Q: What does r2SCAN give for the (0 1 0) facet of Ti3SiN in Cmcm, No. 63 (terminated by Si over 2 Ti)?
A: The scalar surface stress ½ Tr f (positive if tensile) is 0.6 N/m.

When Si (Fd-3m) is measured, the defect level below the conduction band is 31 meV, or 0.031 eV (for Li, donor, interstitial).
Task: estimate the HSE06 result for the Li interstitial (Li_i) in open-framework elemental silicon (Si24).
Answer: (+1/0) CTL above the VBM 1.00 eV and (+1/0) CTL below the CBM 0.03 eV